- C12H12Cl4AgN2 (space group P-1, No. 2), keeping the C12H12Cl4CuN2 lattice: DFT (LDA) (remark: doubtful: a missing or small moment may come from starting with too little spin, or none) density of states within about 0.4 eV of the Fermi level 0.087 states/eV per atom